hybrid DFT (HSE06) predicts that Mg2Pb3Se5 (R-3m) has a calculated bandgap energy of 0.74 eV.

DFT-PBEsol gives Ba3Zn2O5 (Immm) (remark: doubtful: the gap is so narrow that the bands may be inverted) a hole eff. mass (directional harmonic avg.) of 1.666 mₑ.

DFT-PBEsol predicts that Ga2La4O (I4/mmm) has a heat of formation of -1.10 eV per atom.

DFT (r2SCAN) predicts that Sn4GeTe5 (I4) (+1% (001) biaxial strain) has an ε_⊥ (normal to the (001) plane) of -0.015 %.